Calculated properties

compound & case & functional & remark & work function change upon coating (vacuum level shift, no band bending) [eV] \\
\hline
adsorbate-free monoclinic ZrO$_{2}$($\bar{1}$11) surface & ordered monolayer of the carboxylic acid C11H5F17O2 (R-COOH → RCOO* + H*, R = 1H,1H,2H,2H-perfluorodecyl, H* on a surface anion), areal density 2.25 nm⁻², 1-molecule supercell & r2SCAN+rVV10 on rev-vdW-DF2 geometries & this kind of calculation missed its lab check; such changes were mostly too negative & 0.13 \\